Simulation summary

At the r2SCAN + harmonic transition-state theory level, P migration by the interstitial mechanism in RuO2 [P42/mnm] (in the fastest direction, within the (001) plane, under 1 bar each of PH3 and H2, as if the solution stayed dilute and no compound formed) (remark: not checked against measurements; run without spin, though r2SCAN would give the crystal moments; one saddle of the network is mostly a move of host atoms, with an assumed prefactor; a lower path may have been missed; beyond the dilute limit, so only a formal value) shows a log10 of the permeability in atoms/(m s) (100 °C) of 0.8, a log10 of the permeability in atoms/(m s) (400 °C) of 10.4 and a log10 of the permeability in atoms/(m s) (800 °C) of 14.9. According to r2SCAN+rVV10 + harmonic transition-state theory on rescaled r2SCAN geometries and vibrations, B migration by the interstitial mechanism in Ta2AlC [P63/mmc] (at rest B takes a site of C and pushes that atom out, in the fastest direction, within the (001) plane, under 1 bar each of B2H6 and H2, as if the solution stayed dilute and no compound formed) (remark: not checked against measurements; the lowest interstitial has a host atom off its site, which may take a high barrier to reach; in the undisturbed crystal it would dissolve less, bind to vacancies more strongly and perhaps move faster; reaching this path from the most stable site may cost more; beyond the dilute limit, so only a formal value) has a log10 of the permeability in atoms/(m s) (400 °C) of 11.3 and a log10 of the permeability in atoms/(m s) (800 °C) of 17.4. According to PBEsol + harmonic transition-state theory on rescaled r2SCAN geometries and vibrations, diffusion of interstitial F in molybdenum disilicide (MoSi$_2$) [I4/mmm] (in the (001) plane, along the fastest direction, HF and H$_2$ at 1 bar each, hypothetical dilute solid solution with no compound phases) (remark: not checked against measurements) has a log10 of the permeability in atoms/(m s) (100 °C) of -58.4, a log10 of the permeability in atoms/(m s) (400 °C) of -24.4 and a log10 of the permeability in atoms/(m s) (800 °C) of -8.5. According to PBEsol + harmonic transition-state theory on rescaled r2SCAN geometries and vibrations, diffusion of interstitial F in gold (Au) [Fm$\bar{3}$m] (P_F$_2$ = 1 bar, hypothetical dilute solution with compound formation suppressed) (remark: not checked against measurements) has a log10 of the permeability in atoms/(m s) (100 °C) of 6.9, a log10 of the permeability in atoms/(m s) (400 °C) of 12.0 and a log10 of the permeability in atoms/(m s) (800 °C) of 14.5. According to r2SCAN + harmonic transition-state theory, diffusion of interstitial F in palladium (Pd) [Fm$\bar{3}$m] (P_F$_2$ = 1 bar, hypothetical dilute solution with compound formation suppressed) (remark: not checked against measurements; run without spin, though r2SCAN would give the crystal moments) has a log10 of the permeability in atoms/(m s) (100 °C) of 2.2, a log10 of the permeability in atoms/(m s) (400 °C) of 9.6 and a log10 of the permeability in atoms/(m s) (800 °C) of 13.1. At the RPBE + harmonic transition-state theory on rescaled r2SCAN geometries and vibrations level, diffusion of interstitial O in Ta$_4$N$_5$ [I4/m] (along the [001] axis of most rapid transport, exposed to H$_2$O and H$_2$ at 1 bar each, treated as a dilute solid solution with no compound precipitation) (remark: not checked against measurements) shows a log10 of the permeability in atoms/(m s) (100 °C) of -48.9, a log10 of the permeability in atoms/(m s) (400 °C) of -18.1 and a log10 of the permeability in atoms/(m s) (800 °C) of -3.7. According to RPBE + harmonic transition-state theory on rescaled r2SCAN geometries and vibrations, diffusion of interstitial B in tungsten (W) [Pm$\bar{3}$n] (B$_2$H$_6$/H$_2$ atmosphere at 1 bar per gas, treated as a dilute solid solution with no compound precipitation) (remark: the same calculation in r2SCAN missed its lab check on diffusivities) has a log10 of the permeability in atoms/(m s) (100 °C) of -3.7, a log10 of the permeability in atoms/(m s) (400 °C) of 10.3 and a log10 of the permeability in atoms/(m s) (800 °C) of 16.9. According to PBEsol + harmonic transition-state theory on rescaled r2SCAN geometries and vibrations, diffusion of interstitial He in trinickel silicide (Ni$_3$Si) [Pm$\bar{3}$m] (at 1 bar He, assuming a dilute solution and no compound formation) (remark: not checked against measurements) has a log10 of the permeability in atoms/(m s) (100 °C) of -56.7, a log10 of the permeability in atoms/(m s) (400 °C) of -23.8 and a log10 of the permeability in atoms/(m s) (800 °C) of -8.5.